Simulation summary

formula & symmetry & system & theory & remark & result & lab value \\
\hline
PtSrH₄ & Immm & V_H⁰, 36-atom supercell & DFT-PBEsol & - & maximum spin magnetic moment on a single atom 0.283 Bohr magnetons & - \\
Na2Cu3Ge4O12 & P-1 & Si substituting for Ge (5-fold site), 1 in 8 & DFT (r2SCAN) & not the ground state; doubtful: the cells may differ in a second way, such as a distortion that only some of them made, so their differences needn't come from the stated change & calculated widest DOS gap near the Fermi level EF 1.137 eV; calculated occupied-unoccupied gap 1.137 eV & - \\
Pd₆SiSb₂ & P31m & Bi_Sb, 1 of 12 replaced & DFT (r2SCAN) & - & lattice parameter along the a axis 6.989 Å; cell parameter along the c axis 3.514 Å; mean dopant–neighbour distance over the 9 closest atoms 2.863 Å; change in average atomic volume 0.467 % & - \\
Al₄TaTi & Cmcm & Nᵢ⁰, relative to the pure elements, supercell of 36 atoms & DFT (r2SCAN) & - & E_form -0.67 eV & - \\
(10-10) Pd₃Ti₃Ge₂Si surface & P-62m & d_slab = 5.7 Å & hybrid DFT (HSE06) & doubtful: it includes the strain energy of another functional's geometry & surface formation energy 2.12 J/m² & - \\
(110) NiAuSb surface & F-43m & d_slab = 6.4 Å & DFT-PBEsol & - & work function Φ 4.79 eV & - \\
Rh₃HfGe₂ & P6₃/mmc & - & PET-MAD-S 1.6 (machine-learned potential) & - & lowest q = 0 optical phonon frequency ν_opt (minus sign if imaginary) 65.40 cm-1 & - \\
(11-20) B4 magnesium sulfide surface & - & d_slab = 6.0 Å & GW (G0W0@r2SCAN) & - & calculated band gap 5.86 eV & - \\
MgZn2Te3 & I-4m2 & - & MACE-MPA-0+D3(BJ) (machine-learned potential) & - & atomic volume 30.1 Å3/atom & - \\
BiRhF6 & R-3 & Hf substituting for Bi, 1 in 4 & DFT-PBEsol & - & substitutional energy -5.36 eV & - \\
Ge7Si4C & Cm & neutral Ge vacancy (site 2 of 7), 36-atom cell & GFN1-xTB (tight binding) & - & N(E) within ~0.4 eV of EF 0.236 states/eV per atom & - \\
Zn4S3Te & I-42m & - & r2SCAN-L & - & electron band mass 0.18 m_e & - \\
TlHCl₂ & P2₁/m & - & r2SCAN+rVV10 & doubtful & cell parameter along the c axis 9.356 Å; average interlayer distance d 9.258 Å & - \\
(001) In₅Cu₂Sr surface & C2/m & d_slab = 4.0 Å & DFT (r2SCAN) & - & work function Φ 4.17 eV & - \\
Nb8Ir & I4/mmm & (100) surface, 9.7 Å film & DFT (r2SCAN) & - & average nearest-neighbor distance ⟨dNN⟩ 2.742 Å; z_max − z_min of the slab's atomic positions 7.943 Å; minimum atomic pair distance r_min 2.680 Å & - \\
InZn₂Mg₅ & Fmmm & Cd_In, 1 of 4 replaced & hybrid DFT (HSE06) & - & N(E) within ~0.4 eV of EF 0.320 states/eV per atom & - \\
(100) Al₂CuAsSe₂ surface & I-4m2 & d_slab = 7.9 Å & hybrid DFT (HSE06) & - & valence band maximum below the vacuum level 4.98 eV & - \\
Ga₄In₂BP₇ & Cm & Si_In (site 2 of 2), 1 of 4 replaced & DFT (r2SCAN) & - & calculated widest DOS gap near the Fermi level EF 1.069 eV; calculated occupied-unoccupied gap 0.000 eV & - \\
PtTaTe₅ & Cmcm & - & rVV10 & - & N(E) within ~0.4 eV of EF 0.317 states/eV per atom & - \\
Zn4SSe2Te & Amm2 & - & hybrid DFT (HSE06) & - & lattice parameter along the a axis 4.064 Å; b 8.131 Å; cell parameter along the c axis 11.49 Å; ρ 5.064 g/cc; average nearest-neighbor distance ⟨dNN⟩ 2.434 Å; mean interatomic distance between zinc and its 4 nearest neighbouring atoms 2.491 Å & - \\
(10-10) Pt₂Ca surface & P6₃/mmc & d_slab = 9.3 Å & SOGGA & doubtful: it includes the strain energy of another functional's geometry & surface formation energy 1.50 J/m² & - \\
VNbI₆ & P-31m & - & DFT-PBEsol & doubtful: the moment doesn't fit the electron count, so bands are partly filled on this k-mesh & maximum spin magnetic moment on a single atom 2.724 Bohr magnetons & - \\
In₂AuCuZr₂ & P-4m2 & - & DFT-PBEsol & - & mixing enthalpy with respect to F-43m ZrAuIn and F-43m ZrCuIn 13.07 meV/atom & - \\
Al₈AuAgNi₂Sr₄ & Cm & - & MS1 & - & N(E) within ~0.4 eV of EF 0.444 states/eV per atom & - \\
ZnAu₃ & Pm-3m & - & SG4 & - & N(E) within ~0.4 eV of EF 0.333 states/eV per atom & - \\
Nb₅Ti₅Si₆ & Cm & V_Nb⁰ (next to 6 Nb, 5 Si and 4 Ti), relative to the pure elements, supercell of 48 atoms & DFT (LDA) & doubtful: it includes the strain energy of another functional's geometry & E_form 3.26 eV & - \\
Ni₂Fe₇ & - & slab model of the (0001) surface, approximately 7 Å thick, {111} in cubic notation & PBEsol+DMFT & - & highest long-lived on-site d-electron moment in the paramagnetic (PM) phase 2.611 Bohr magnetons; highest instantaneous on-site magnetic moment of the d electrons 2.804 Bohr magnetons & - \\
MoTi₄Si₃ & Cmmm & V_Si⁰ (next to 1 Mo, 3 Si and 8 Ti), relative to the pure elements, supercell of 32 atoms & DFT (r2SCAN) & - & E_form 2.05 eV & - \\
CsO₃Br & R3m & - & DFT (r2SCAN) & - & formation enthalpy -0.73 eV atom⁻¹ & formation enthalpy = -374.5 kJ/mol (single crystal, 298 K) \\
(10-10) GaIrV surface & P-62m & d_slab = 18.6 Å & DFT (r2SCAN) & - & average nearest-neighbor distance ⟨dNN⟩ 2.534 Å; z_max − z_min of the slab's atomic positions 16.89 Å; minimum atomic pair distance r_min 2.434 Å & - \\
MnBa₂O₄ & I4/mmm & Cs_Ba, 1 of 10 replaced & hybrid DFT (HSE06) & not the ground state & substitutional energy 5.77 eV & - \\
LaTlSeTe & R3m & - & DFT (r2SCAN) & - & electron band mass 1.13 m_e & - \\